Simulation summary

Q: What does vdW-DF give for a two-dimensional structure of molybdenum diselenide (double layer, interlayer rotation 180°, Se–Se eclipsed across the interface)?
A: The valence band maximum below the vacuum level is 5.55 eV.

Task: estimate the HSE03 result for a sheet of SnSSe (two layers, parallel, S over S) (remark: doubtful).
Answer: valence band maximum below the vacuum level 6.26 eV

Q: What does PBE+D3(BJ) give for a two-dimensional structure of platinum disulfide (double layer, interlayer rotation 180°, S over a subsurface S site) (remark: doubtful)?
A: The valence band maximum below the vacuum level is 5.66 eV.

Q: What does r2SCAN+D3(BJ) give for a sheet of WSTe (two layers, parallel, S over Te) (remark: doubtful)?
A: The valence band maximum below the vacuum level is 3.10 eV.

Task: estimate the rSCAN result for a two-dimensional structure of platinum dioxide.
Answer: valence band maximum below the vacuum level 7.45 eV

Task: estimate the optB88-vdW result for a two-dimensional structure of tungsten disulfide (two monolayers in the same orientation, sulfur above sulfur).
Answer: valence band maximum below the vacuum level 5.67 eV

Task: estimate the DFT-LDA result for a sheet of SnS2 (two layers, turned 180°, S over S).
Answer: valence band maximum below the vacuum level 6.89 eV

Task: estimate the HSE06 hybrid DFT result for a two-dimensional structure of PtSSe (remark: doubtful).
Answer: valence band maximum below the vacuum level 6.93 eV

Q: What does SCAN give for a sheet of CdF2 (two layers, turned 180°, F over F)?
A: The valence band maximum below the vacuum level is 9.26 eV.

Task: estimate the DFT-LDA result for a two-dimensional structure of cadmium chloride.
Answer: valence band maximum below the vacuum level 8.01 eV

Task: estimate the HSE06+D3(BJ) result for a two-dimensional structure of ordered In$_{0.5}$Ga$_{0.5}$S (remark: doubtful).
Answer: valence band maximum below the vacuum level 6.74 eV

Task: estimate the HSE06 hybrid DFT result for a two-dimensional structure of ScBiSe$_{2}$Te (two monolayers stacked with a 180° twist, tellurium above scandium) (remark: doubtful).
Answer: valence band maximum below the vacuum level 6.59 eV

Q: What does DFT (PBEsol) give for a two-dimensional structure of lead(II) bromide (two monolayers in the same orientation, bromine above bromine)?
A: The valence band maximum below the vacuum level is 6.95 eV.

Q: What does SCAN give for a two-dimensional structure of PtSeTe (two monolayers stacked with a 180° twist, tellurium above selenium) (remark: doubtful)?
A: The valence band maximum below the vacuum level is 5.74 eV.

Task: estimate the rev-vdW-DF2 result for a two-dimensional structure of cadmium bromide (double layer, interlayer rotation 180°, Br–Br eclipsed across the interface).
Answer: valence band maximum below the vacuum level 7.35 eV

Q: What does DFT-LDA give for a two-dimensional structure of ordered In$_{0.5}$Ga$_{0.5}$Se (remark: doubtful)?
A: The valence band maximum below the vacuum level is 6.23 eV.

Q: What does HSE03 give for a two-dimensional structure of BiSbSeTe$_{2}$ (two monolayers stacked with a 180° twist, tellurium above selenium) (remark: doubtful)?
A: The valence band maximum below the vacuum level is 5.14 eV.

Q: What does PBEsol+D4 give for a sheet of InGaTe2 (two layers, parallel, Te over a hollow) (remark: doubtful)?
A: The valence band maximum below the vacuum level is 4.72 eV.

Task: estimate the RPBE+D3 result for a two-dimensional structure of bismuth telluride (two monolayers in the same orientation, tellurium above bismuth).
Answer: valence band maximum below the vacuum level 4.27 eV

Q: What does PBE+D3(BJ) give for a two-dimensional structure of gallium selenide (two monolayers in the same orientation, selenium above selenium)?
A: The valence band maximum below the vacuum level is 5.57 eV.

Q: What does HSE06 hybrid DFT give for a two-dimensional structure of indium monoselenide (double layer, interlayer rotation 180°, Se–Se eclipsed across the interface)?
A: The valence band maximum below the vacuum level is 6.18 eV.

Task: estimate the RPBE result for a sheet of WSeTe (two layers, turned 180°, Se over Te) (remark: doubtful).
Answer: valence band maximum below the vacuum level 3.86 eV

Q: What does rev-vdW-DF2 give for a two-dimensional structure of molybdenum ditelluride (double layer, 180° relative rotation, Te facing a hollow of the other layer)?
A: The valence band maximum below the vacuum level is 5.08 eV.

Task: estimate the HSE06+D3(BJ) result for a two-dimensional structure of BiSbSe$_{3}$ (two monolayers stacked with a 180° twist, selenium above antimony) (remark: doubtful).
Answer: valence band maximum below the vacuum level 5.56 eV